Computed values

Compound; Symmetry; Case; Functional; Remark; Result; measured
MnCoSi; Pnma; (001) surface, 10.2 Å film; PBE; -; "DOS within ~0.2 eV of EF 0.773 states/eV per atom; spin polarisation of the electronic states near the Fermi level -44.44 %; maximum atom-resolved spin moment 3.657 μ_B"; -
hexagonal Tl3Br2I; #187; -; PBEsol; -; formation enthalpy -0.8 eV/atom; -
rhombohedral Ga2CS; #160; -; PET-OMAD-S (machine-learned potential); -; formation enthalpy -0.1 eV/atom; -
orthorhombic SrPdPtAs2; #67; silver replacing platinum, 1 out of 6; SCAN; -; DOS within ~0.4 eV of EF 0.435 states/eV per atom; -
GeSi5; I-4m2; (100) surface, 7.8 Å film, hydrogen-capped; PBEsol; -; "slab thickness between the outermost non-H nuclei 5.810 Å; closest contact distance among atoms other than hydrogen 2.346 Å"; -
hexagonal niobium diselenide; #194; two-dimensional structure, 2 ML; r2SCAN+rVV10; -; cleaving energy 0.4 J/m^2; -
Ga2TiO5; C2/c; neutral O vacancy (site 3 of 3), 32-atom cell, from the pure elements; SevenNet-l3i5 (machine-learned potential); -; defect formation energy 5.1 eV; -
monoclinic hafnium disilicide; #15; aluminum replacing silicon (next to 4 Hf and 4 Si), 1 out of 20; PBEsol; -; ΔE_sub 0.1 eV; -
cubic AlB3N4; #215; -; revPBE; -; V/N 7 A^3/atom; -
rhombohedral ThPb; #166; -; PBEsol; -; "DOS within ~0.2 eV of EF 0.836 states/eV per atom; mean magnitude of the group velocity on the Fermi surface 4.817 10⁵ m/s"; -
tetragonal YBiSbO4Br; #139; -; MACE-MPA-0+D3(BJ) (machine-learned potential); -; V/N 17 A^3/atom; -
FeS2; -; (001) film, about 8 Å thick, with Se for the outermost S; PBEsol; -; valence band maximum below the vacuum level 4.8 eV; -
trigonal ordered MoS1.5Se0.5; #156; neutral molybdenum vacancy (next to 6 S), 24 atoms per supercell; PBE+D3(BJ); doubtful: the moment doesn't fit the electron count, so bands are partly filled on this k-mesh; "net spin magnetisation per cell 1.811 μ_B; maximum atom-resolved spin moment 0.249 μ_B"; -
fcc indium; -; (110)-oriented surface, 9.8 Å thin film; PBE; doubtful: it includes the strain energy of another functional's geometry; specific surface energy 0.4 J/m^2; In (I4/mmm): mean surface energy = 0.6 J/m²
wurtzite gallium arsenide; -; neutral gallium vacancy, 36 atoms per supercell; PBEsol; -; "calculated widest gap in the density of states around EF 0.358 eV; calculated electronic gap between occupied and empty levels 0.000 eV"; undoped GaAs (sphalerite, F-43m): band gap = 1.43 eV (at Γ)
CrMn3O8; R-3m; sheet, 2 layers; PBE+D3(BJ); -; net magnetic moment μ 0.9 Bohr magnetons per atom; -
tetragonal CeFeCoP2; #119; -; PET-OMat-S (machine-learned potential); -; V/N 15 A^3/atom; -
orthorhombic MoSiO4; #65; (100)-oriented surface, 12.7 Å thin film; PBE; -; calculated band gap 0.0 eV; -
monoclinic CaH4CdO4; #10; two-dimensional structure, 1L; HSE06@PBE; -; electron affinity (EA) 1.5 eV; -
monoclinic ordered W0.5Mo0.5S0.5Se1.5; #8; antimony replacing sulfur (next to 1 Mo and 2 W), 1 out of 4; PBE+D3(BJ); -; "calculated widest gap in the density of states around EF 0.627 eV; calculated electronic gap between occupied and empty levels 0.000 eV"; -
PbF2; Immm; O substituting for F, under +1.6% of biaxial strain in the (110) plane, 12.5% O; PBE; -; "net spin magnetisation per cell 1 μ_B; maximum atom-resolved spin moment 0.407 μ_B"; -
α-titanium; -; (10-10)-oriented surface, 10.1 Å thin film; LDA; -; DOS within ~0.2 eV of EF 1.618 states/eV per atom; -
fcc La; Fm-3m; (001) surface, 20.6 Å film; r2SCAN; -; "average nearest-neighbor distance 3.647 Å; film thickness measured between the outermost atomic centers 18.07 Å; closest atom–atom distance 3.602 Å"; -
rhombohedral ordered In0.5Ga0.5S; #160; two-dimensional structure, 3 ML; PBEsol+D3; doubtful; electron affinity (EA) 4.2 eV; -
thortveitite-type In2Ge2O7; C2/m; (110) surface, 10.5 Å film; LDA; -; valence band maximum below the vacuum level 7.7 eV; -
lime (calcium oxide); -; (110)-oriented surface, 13.3 Å thin film; LDA; -; specific surface energy 1.8 J/m^2; CaO (Fm-3m): mean surface energy = 1.3 J/m²
lautite (CuAsS); -; (001)-oriented surface, 10.9 Å thin film; PBE; -; calculated band gap 0.0 eV; -
hexagonal zinc telluride; #181; (10-10)-oriented surface, 13.5 Å thin film; PBEsol; -; "average nearest-neighbor distance 2.619 Å; film thickness measured between the outermost atomic centers 11.47 Å; closest atom–atom distance 2.557 Å"; -
trigonal TaMoS2Te2; #156; phosphorus replacing sulfur (next to 3 Mo), 1 out of 8; MACE-MPA-0 (machine-learned potential); doubtful: it includes the strain energy of another functional's geometry; ΔE_sub 1.2 eV; -
HfZrSe4; P2/c; sheet, 2 layers; r2SCAN+D3(BJ); doubtful; average electron effective mass 0.39 m0; -
orthorhombic NbTi3O8; #25; -; PBEsol; -; DOS within ~0.4 eV of EF 0.486 states/eV per atom; -
orthorhombic dicesium trisulfide; #36; (100)-oriented surface, 7.8 Å thin film; PET-MAD-S 1.6 (machine-learned potential); -; specific surface energy 0.2 J/m^2; -